First-principles data

When Mg3Al2O6 (magnesium aluminum oxide) in R3m, no. 160 is calculated with HSE06, the computed band gap is 5.4 eV. We ran PBEsol on Ca3In2Al in P4/mmm and found that its volume per atom is 26 A^3/atom. When ordered CsSbSe0.5Te1.5 in P1, no. 1 is calculated with MACE-MPA-0 (machine-learned potential), the bulk modulus is 7 GPa. We ran DSH on BNbO4 in F-43m, no. 216 and found that its computed band gap is 8.6 eV. We ran PBEsol on CaNi4O8 (calcium nickel oxide) in R-3m, no. 166 (uniaxial ε_[0001] = -1.5%, ε_⊥ = 0) and found that its density of states within about 0.4 eV of the Fermi energy is 0.621 states/eV per atom, its spin polarisation of the electronic states near the Fermi level is 33.91 %, its maximum atom-resolved spin moment is 1.205 μ_B, its total energy per atom referenced to zero strain is 1.014 meV per atom and its longitudinal stress in uniaxial tension (+) or compression (−) is -1.811 GPa. When AlB2N3 in Cm, no. 8 (-1% uniaxial strain parallel to [100]) is calculated with rev-vdW-DF2, the lowest optical phonon frequency at Γ (imaginary shown as negative) is 151.3 cm⁻¹, the average lattice thermal conductivity at 300 K is 174.6 W/m·K and the orientation-averaged phonon thermal conductivity at 300 K for isotopically pure material is 182.5 W/m·K. When LuSc2InN (lutetium scandium indium nitride) in P4/mmm, no. 123 is calculated with r2SCAN, the computed band gap is 0.0 eV. When YSc2GaN4 (yttrium scandium gallium nitride) in Cmmm, no. 65 is calculated with PBEsol, the m_h* (harmonic average over directions) is 0.348 m₀, the G_Hill is 113.5 GPa, the modulus of elasticity (Hill average) is 285.2 GPa, the ν (Hill average) is 0.257 and the longitudinal wave velocity of the polycrystalline aggregate is 7.957 km s⁻¹. We ran r2SCAN+rVV10 on Pt3InSb (platinum indium antimonide) in P-6m2, no. 187 and found that its density of states within about 0.2 eV of the Fermi energy is 0.459 states/eV per atom. We ran PBEsol on TiNbC2 (titanium niobium carbide) in Pmm2, no. 25 and found that its lowest optical phonon frequency at Γ (imaginary shown as negative) is 33.15 cm⁻¹. When TiAlCo4 in F-43m is calculated with PBEsol, the E_form is -0.3 eV atom⁻¹. When BeZn3Se4 in I-42m is calculated with PBEsol+D3(BJ), the computed direct band gap is 1.973 eV. When the Au-In compound Au3In4 in Cmmm, no. 65 is calculated with r2SCAN, the E_form is -0.2 eV atom⁻¹. When W4NbC5 (tungsten niobium carbide) in Amm2, no. 38 is calculated with PET-OMAD-S (machine-learned potential), the lowest optical phonon frequency at Γ (imaginary shown as negative) is 153.3 cm⁻¹. When wolframite-type NiMoO4 in P2/c, no. 13 (ε_biax = -2% in the (001) plane) is calculated with MACE-MPA-0+D3(BJ) (machine-learned potential) (remark: not the ground state), the volume per atom is 11 A^3/atom. We ran vdW-DF-cx on the Ag-Au-Cu compound Ag2AuCu5 in Cmmm, no. 65 and found that its computed band gap is 0.0 eV. We ran PBEsol on Al (uniaxial ε_[111] = -3.6%, ε_⊥ = 0) (remark: doubtful: the k-mesh, or the interpolation on it, may be too coarse) and found that its total energy per atom referenced to zero strain is 11.28 meV per atom and its longitudinal stress in uniaxial tension (+) or compression (−) is -6.923 GPa. We ran optB88-vdW+SOC on Cr2AlB2 in Cmmm and found that its computed band gap is 0.0 eV. When CuAu-I ordered In0.5Ga0.5As in P-4m2, no. 115 (+1% uniaxial strain parallel to [001]) is calculated with HSE06, the computed direct band gap is 0.620 eV, the total energy per atom referenced to zero strain is 0.527 meV per atom and the longitudinal stress in uniaxial tension (+) or compression (−) is 0.708 GPa. In the lab, In0.5Ga0.5As (alloy, F-43m) shows a band gap of 0.72 eV (polycrystal, 300 K, direct, n = 5e16 to 2.5e18 cm-3, photoconductivity). When Cd4SeTe3 in P4/mmm is calculated with r2SCAN, the E_form is -0.4 eV atom⁻¹. When ordered Mg0.5Cd0.5Pd in Fm-3m, no. 225 is calculated with HSE06, the computed band gap is 0.0 eV. When VMo in Imma is calculated with LDA, the density of states within about 0.2 eV of the Fermi energy is 0.727 states/eV per atom and the mean carrier speed at the Fermi energy is 5.053 10⁵ m/s. When the Cu-Ta compound Cu2Ta3 in P-3m1, no. 164 is calculated with EAM (force field) (remark: without LO-TO splitting), the highest-frequency Γ mode without LO–TO splitting is 235 cm⁻¹. We ran SG4 on ordered Zr0.25Ti0.75Si in Cm, no. 8 and found that its volume per atom is 15 A^3/atom.